Simulation summary

1. 4H-SiC, Be–Ti complex (Be<sub>Si</sub>–Ti<sub>Si</sub>), 4H polytype, charge 0, spin 1, on the hexagonal site of Si and the quasi-cubic site of Si, about Cs symmetry, nucleus: C with 4 Si at 1.89 to 1.90 Å, 3.01 Å from the atom with the most spin, mean of 2 alike: PBEsol on HSE06 geometries ¹³C Fermi contact term a 3.00 MHz, anisotropic ¹³C HFC A<sub>aniso</sub> (A∥ = A<sub>iso</sub> + 2A_aniso) 3.63 MHz, integrated spin magnetization in the atom's Voronoi volume 0.070 electrons
2. diamond-cubic Ge in Fd-3m, C on Ge's site next to C on Ge's site, net spin 0 μB at charge 0 and 1 μB at charge -1: DFT (r2SCAN) (remark: the pair isn't bound at some charges; one vibration describes it poorly; from an extrapolated curve; such barriers missed their lab check, and real ones can be far lower) electron capture barrier E<sub>b</sub> (classical, CCD, initial charge state q = 0) 0.43 eV, Marcus barrier for electron capture in charge state 0 0.07 eV, activation barrier for capture of a hole at charge -1, Marcus model 0.03 eV
3. elementary step HCOOH* → HCOO* + H* on CO-covered Ir(111) with 3.9 preadsorbed CO per nm², lateral cell area: 1.03 nm²: harmonic transition-state theory on RPBE//rev-vdW-DF2 (remark: any barrier to entering the layer is left out) log10(reaction probability per collision from the gas) at 300 °C, site blocking by the layer ignored -9.5
4. Zn4SeS3 in P-43m, interstitial Li, an ordered alloy: r2SCAN with HSE06 band edges + a hydrogenic model with r2SCAN's band mass (remark: a lower state may be missing; the host's gap may be too narrow) (+1/0) CTL above the VBM 3.00 eV, (+1/0) CTL below the CBM 0.03 eV
5. Si<sub>2</sub>H<sub>6</sub>(a) → SiH<sub>3</sub>SiH<sub>2</sub>(a) + H(a) on Si-terminated t-MoSi<sub>2</sub>(112) predosed to a coverage of 7.3 O atoms/nm², lateral cell area: 1.24 nm²: r2SCAN+rVV10//rev-vdW-DF2 (remark: not checked against measurements; the surface itself rearranges; the layer rearranges into a lower form than its reference; may include a further rebuilding of the surface) reaction energy relative to isolated adsorbed species, without coadsorbate interactions -0.48 eV
6. reaction NbF<sub>5</sub>(thf)(g) + e⁻ → NbF<sub>4</sub>(thf)(g) + F⁻(g), thf: tetrahydrofuran: r2SCAN-D4//ωB97X-D3(BJ) (remark: not checked against measurements) thermodynamic energy threshold E<sub>thr</sub> at 0 K 2.40 eV
7. gaseous InCl2(NMe2), name: dichloro(dimethylamido)indium: binary-encounter-Bethe (BEB) theory on G0W0 levels//ωB97X-D3(BJ) (remark: not checked against measurements) ionization rate constant K<sub>iz</sub> for Maxwellian electrons at T<sub>e</sub> = 2 eV 4.7e-16 m³/s, ionization rate constant K<sub>iz</sub> for Maxwellian electrons at T<sub>e</sub> = 3 eV 3.8e-15 m³/s, ionization rate constant K<sub>iz</sub> for Maxwellian electrons at T<sub>e</sub> = 5 eV 2.5e-14 m³/s, ionization rate constant K<sub>iz</sub> for Maxwellian electrons at T<sub>e</sub> = 10 eV 1.3e-13 m³/s
8. the gas-phase abstraction Rh(Me-amd)(CO)2 + O → Rh(CH3NC(CH3)NCH2)(CO)2 + OH, Me-amd: N,N'-dimethylacetamidinate: ωB97M-V//ωB97X-D3(BJ) κ<sub>Eck</sub> at 100 °C for the highest-lying TS 1, κ<sub>Eck</sub> at 200 °C for the highest-lying TS 1, κ<sub>Eck</sub> at 300 °C for the highest-lying TS 1, κ<sub>Eck</sub> at 400 °C for the highest-lying TS 1
9. reaction (EtCp)* → cyclo[C(CH2CH2)CHCHCHCH]* + H* on Al/Ru-terminated RuAl(110): harmonic transition-state theory on rev-vdW-DF2 (remark: this method missed its lab check on barriers) lg(k<sub>fwd</sub>/s⁻¹) at 200 °C 8.4, lg(k<sub>fwd</sub>/s⁻¹) at 300 °C 9.1, lg(k<sub>fwd</sub>/s⁻¹) at 400 °C 9.6, log₁₀(k_−1/s⁻¹), reverse step, per site with θ = 1 for each reacting adsorbate, T = 300 °C 6.2
10. diamond cubic Si in No. 227, Se–Se complex (Se<sub>Si</sub>–Se<sub>Si</sub>), lowest-energy configuration for each charge state: hybrid DFT (HSE06) ΔE<sub>f</sub> (q = +2, E<sub>F</sub> = E<sub>VBM</sub>) at a hydrostatic volume change ΔV/V<sub>0</sub> = -1.5% 110 meV, ΔE<sub>f</sub> (q = +2, E<sub>F</sub> = E<sub>VBM</sub>) at a hydrostatic volume change ΔV/V<sub>0</sub> = +1.5% -108 meV, change in defect formation energy at -2% biaxial strain in the (001) plane, most favorable orientation, charge state +2, Fermi level at the VBM 343 meV, change in defect formation energy at +2% biaxial strain in the (001) plane, most favorable orientation, charge state +2, Fermi level at the VBM 127 meV, formation energy at -1% strain under [110] uniaxial stress relative to the unstrained crystal, charge state +2, energetically most favourable orientation, Fermi level at the valence band maximum 128 meV, formation energy at +1% strain under [110] uniaxial stress relative to the unstrained crystal, charge state +2, energetically most favourable orientation, Fermi level at the valence band maximum -28 meV
11. elementary step PFO* + * → PO* + F* on Pt(111): harmonic transition-state theory on r2SCAN+rVV10//rev-vdW-DF2 (remark: the same calculation in rev-vdW-DF2 missed its lab check on barriers) lg(k<sub>fwd</sub>/s⁻¹) at 200 °C 0.4, lg(k<sub>fwd</sub>/s⁻¹) at 300 °C 2.7, lg(k<sub>fwd</sub>/s⁻¹) at 400 °C 4.3, log₁₀(k_−1/s⁻¹), reverse step, per site with θ = 1 for each reacting adsorbate, T = 300 °C 9.5
12. SiO2 on the polar faces of GaN, N atom (bonded to 1 Si at 1.89 Å and 3 Ga at 1.95 to 2.00 Å; bonded to the added Si; 1.3 Å into the GaN from the interface at the Ga face (0001) of GaN) at a Ga dangling bond (backed by three N) with Si in place of the Ga (charge 0; 0.6 Å into the GaN from the interface at the Ga face (0001) of GaN) in a stack: r2SCAN ΔSCF on HSE06 geometries (remark: atoms' shifts narrowly missed their lab check; one small model of the interface) N 1s binding energy shift referenced to the average in the interior of defect-free GaN -0.23 eV
13. adsorbate-free (0001) surface of the α polymorph of Al<sub>2</sub>O<sub>3</sub>, band of the Al-O stretch of O bonded to three Al and Hf (mixed with the antisymmetric Al-O stretch of O bonded to three Al and Hf; Hf-O stretch of O bonded to three Al and Hf; one mode per cell) at the reacting site after the step HfCl4 → HfCl3* + Cl*, A<sub>cell</sub> = 1.4 nm²: rev-vdW-DF2 (remark: other bonds also changed, which the equation doesn't show; the product may have lower forms) average interatomic distance in the bonds that stretch 1.862 Å
14. non-crystalline Ga-Zn oxide of metal composition Ga:Zn = 1:2, Zn atom (bonded to 3 O; to 4 O without the defect; 1.63 Å from the defect) at an O vacancy with one H 2.4 Å away (charge -1; as H on metal; the missing O was bonded to 1 Ga and 3 Zn; the metals nearest to the vacant site are Zn at 1.6 Å, Ga at 1.8 Å, Zn at 2.0 Å, Zn at 2.5 Å and Zn at 3.5 Å): HSE06 on r2SCAN geometries (remark: such values missed their lab check; a learned potential made the glass; metals trap two of the electrons, and in HSE06 such forms are almost never as stable as charge +1) ⁶⁷Zn quadrupole coupling constant (C_Q) -16.4 MHz
15. a-SiO<sub>2</sub>/ML-MoS<sub>2</sub>, Mo atom (bonded to 5 S at 2.35 to 2.39 Å; 2.4 Å from the defect's centre; 3.0 Å into the monolayer MoS2 from the other interface) at an S vacancy (charge -1; spin moment 1 μB; 1.5 Å into the monolayer MoS2 from the interface) in a stack: PBEsol ΔSCF on HSE06+D3(BJ) geometries (remark: atoms' shifts narrowly missed their lab check; one small model of the interface; the mean of any spin-split line; includes a wider rearrangement of the stack; atoms move off their sites) Mo 3d binding-energy shift relative to the defect-free monolayer MoS<sub>2</sub> mean line -0.75 eV
16. wurtzite ZnO in No. 186, Ga–Li complex (Ga<sub>Zn</sub>–Li<sub>Zn</sub>), lowest-energy configuration for each charge state: hybrid DFT (HSE06) (remark: not checked against measurements) minimum principal component of the elastic dipole tensor for q = 0 (positive = expansive) -3.6 eV, intermediate eigenvalue of the elastic dipole tensor in charge state 0 (positive for lattice expansion) -3.4 eV, largest principal value of the elastic dipole tensor in charge state 0 (positive for lattice expansion) -3.2 eV
17. C_Se substitution with a neighbouring V_Se on the far side of free-standing 1L 2H-MoSe<sub>2</sub>: dielectric-dependent range-separated hybrid r2SCAN thermodynamically stable charge state with the Fermi level at mid-gap 0.00 e, most positive thermodynamically stable charge 1 e, smallest stable q (signed) -1 e
18. Co in Fm-3m, Ti-Ti pair (Ti on Co's site), 108-site supercell, 3.44 Å apart, on lattice sites 3.51 Å apart, sharing 4 host neighbours, parallel moments: DFT (r2SCAN) (remark: this method missed its lab check on indium's pairs in Cu and Ag; r2SCAN overstates cobalt's moment) binding energy of the complex (positive if association is favoured) 0.101 eV
19. gas-phase ligand exchange MnCp2 + AlCl3 → MnCpCl + AlCpCl2: collision-limit rate theory on PW6B95-D3(BJ)//ωB97X-D3(BJ) (remark: not checked against measurements; no saddle was found, and the real rate may be far lower; a ground state's spin is unsure; one step's saddle wasn't found in DFT; the pair may be trapped as a complex) upper bound on log10(k<sub>∞</sub>/cm³ molecule⁻¹ s⁻¹) at 100 °C -9.6, upper bound on log10(k<sub>∞</sub>/cm³ molecule⁻¹ s⁻¹) at 200 °C -9.6, upper bound on log10(k<sub>∞</sub>/cm³ molecule⁻¹ s⁻¹) at 300 °C -9.5, upper bound on log10(k<sub>∞</sub>/cm³ molecule⁻¹ s⁻¹) at 400 °C -9.5
20. aqueous reaction SiF<sub>3</sub>-NHSiH<sub>3</sub> + F⁻ (Si–N cleavage, SiN_x cluster model), 1 M etchant, 6 more waters treated explicitly, associative channel: r2SCAN-D4/SMD//B3LYP-D4 (remark: this method missed its lab check) complexation free energy at 25 °C (reactant complex minus separated reactants) 8.9 kJ mol⁻¹, Gibbs free energy change at 25 °C from the separated reactants to transition state 1 (Si-F bond-forming step) 19.9 kJ mol⁻¹, relative free energy ΔG of the adduct IM1 at 25 °C (separated reactants taken as zero) -35.0 kJ mol⁻¹, G(TS2) − ΣG(isolated reactants) for the Si–O bond-forming step at 25 °C -7.0 kJ mol⁻¹, Gibbs free energy of the second intermediate (adduct) relative to the separated reactants at 25 °C -13.4 kJ mol⁻¹, TS3 free energy referenced to the free reactants (H transfer, 25 °C) -14.0 kJ mol⁻¹
21. Cd-substituted GaAlAs<sub>2</sub> (P-4m2, 6.25% of Al atoms replaced, dopant density 6.8×10²⁰ cm⁻³), ordered alloy phase, periodic dopants in the neutral charge state, undoped r2SCAN lattice vectors, spin-orbit effects omitted: TASK on r2SCAN geometries (remark: the same calculation in HSE06 missed its lab check) calculated Δ(E<sub>C</sub> − E<sub>V</sub>) of the pristine host with the same density p of jellium-compensated holes 0.015 eV, Drude effective mass of the pure host with as many valence-band holes on a homogeneous negative background 0.481 m0, unscreened ħω_p (undoped host, same hole concentration in jellium) 1.40 eV
22. reaction 2 Co(iPr-amd)2(g) + SiHCl3(g) + H2(g) → Co2Si(s) + 3 HiPr-amd(g) + CH3CH(CH3)NCCH2(g) + CH3CN(g) + 1/2 C2H4(g) + 3 HCl(g), HiPr-amd: N,N'-diisopropylacetamidine, iPr-amd: N,N'-diisopropylacetamidinate: ωB97M(2) with measured sublimation enthalpies and rev-vdW-DF2's formation energy of the solid (remark: the same calculation in ωB97M-V missed its lab check) reaction enthalpy at 298 K 2.51 eV
23. ScAl intermetallic in No. 221, free-standing 1.36 nm diameter [110] nanowire, 36-atom Al<sub>18</sub>Sc<sub>18</sub> repeat unit: DFT (r2SCAN) (remark: not checked against measurements; magnetic here, unlike the bulk, perhaps spuriously) energy ΔE above the bulk crystalline phase (T = 0 K) 0.566 eV/atom, excess energy normalized by the nominal surface area at 0 K 1.60 J m-2
24. titanium nitride (TiN) in No. 225, ordered alloy with Ta on 1 of 8 Ti sites, neutral Ti7TaN8 cell of symmetry Fm-3m, in tension along [100], other stresses relaxed: DFT (r2SCAN) true stress at 15% elongation 33.5 GPa, true stress at 17.5% elongation 32.3 GPa
25. niobium silicide (NbSi<sub>2</sub>) in No. 180, Au diffusion via vacancies, substitutional on the Si site, paired with V_Si: RPBE on r2SCAN geometries (remark: not checked against measurements; activation energies built on it missed their lab check) activation energy for migration in the [001] direction 0.83 eV, E<sub>m</sub> (3D), upper bound 1.01 eV, E<sub>saddle</sub>,max (solute hops) − E<sub>min</sub> (solute–vacancy pair) 0.62 eV
26. SiH<sub>2</sub>I<sub>2</sub>(a) → SiHI<sub>2</sub>(a) + H(a) on Si-terminated t-WSi<sub>2</sub>(112) predosed to a coverage of 5.6 I atoms/nm², lateral cell area: 1.24 nm²: optB88-vdW//rev-vdW-DF2 (remark: the same calculation in rev-vdW-DF2 missed its lab check on clean surfaces' barriers; the surface itself rearranges; the layer has a lower arrangement that the search missed; the barrier may be too high, as the path starts above the reactants' lowest state; the layer rearranges into a higher form than its reference, and a lower one may exist; may include a further rebuilding of the surface; a lower path, on which other bonds change too, may exist) forward activation barrier from the adsorbed reactant 2.45 eV
27. fluorinated monoclinic HfO<sub>2</sub>(-111) surface (18.3 F/nm²), surface F atom (bonded to Hf; 0.5 Å below the adsorbate-free surface's top heavy atom) beside intact adsorbed SiH3(NiPr2), adsorption density 0.76 nm⁻²: r2SCAN+rVV10 (remark: the surface is metastable, as it has a lower form; a bond of the surface opens) r(F-Hf) 1.92 Å
28. S_1 on monolayer WS<sub>2</sub>: HSE06//r2SCAN+rVV10 (remark: the same calculation in r2SCAN+rVV10 missed its lab check on barriers; assumes that the spin changes freely along the path) E<sub>a</sub> for hopping along the fast-diffusion direction 1.457 eV
29. nonpolar o-phase (Pbcn) ZrO<sub>2</sub> (110) film with 6 layers of metal ions and vacuum on both sides, indices defined for lattice constants 5.0, 5.6, 5.2 Å, nothing adsorbed, not allowed to lower its symmetry: one-shot HSE06 on r2SCAN+rVV10 orbitals and geometries (remark: not checked against measurements; the Pbcn crystal isn't quite a minimum; keeps its phase only while its symmetry is held) surface energy σ (mean of both faces) 1.39 J m-2, energy difference E − E<sub>m</sub> (m: bulk monoclinic P21/c phase) 390.1 meV per cation
30. amorphous 1:1:4 indium-gallium-zinc oxide, O atom (bonded to 1 In, 1 Ga and 2 Zn; 1.63 Å from the defect) at an O vacancy (charge +2; the missing O was bonded to 1 Ga and 3 Zn; nearest metals Ga at 1.8 Å, Zn at 2.0 Å, Zn at 2.3 Å, Zn at 2.5 Å and Ga at 2.9 Å): DFT (r2SCAN) (remark: such values missed their lab check; a learned potential made the glass) C_Q(¹⁷O) 1.75 MHz, quadrupole asymmetry parameter η 0.76
31. amorphous 1:3:2 indium-gallium-zinc oxide, O atom (of a hydroxyl; neighbours Ga at 1.83 Å (which has 4 O), Zn at 1.92 Å (4 O); H at 0.981 Å; 0.98 Å from the defect) at interstitial H (charge +1; as a hydroxyl; nearest metals Ga at 2.4 Å, Zn at 2.6 Å, Ga at 2.7 Å, Ga at 2.9 Å and Zn at 3.0 Å): DFT (r2SCAN) (remark: not checked against measurements; a learned potential made the glass; without the cell's charged background, about 0.2 eV higher per unit of positive charge; with the core hole its sign may differ) O 1s BE shift (initial state only) vs. mean O BE of the defect-free film 0.96 eV, O 1s BE shift (initial state only, same atom, defective minus pristine) 1.11 eV
32. amorphous 2:3:1 indium-gallium-zinc oxide, O atom (neighbours Ga at 1.88 Å (which has 5 O), Zn at 1.97 Å (4 O), Zn at 2.01 Å (4 O), Ga at 2.06 Å (5 O)), non-defective cell, melt-quench realization 5, spectrum broadened by 1 eV, photon energies calibrated using the experimental ZnO peak: r2SCAN with half a core hole (remark: not checked against measurements; a learned potential made the glass) absolute height of the 1st of 4 peaks in the oxygen K-edge absorption spectrum 1.25 Mb, O K-edge XAS peak cross-section (peak 2 of 4) 1.09 Mb, O K-edge absorption cross section at the 3rd of 4 peaks 0.78 Mb, O K-edge NEXAFS peak height (absolute cross section, 4th of 4 peaks) 0.58 Mb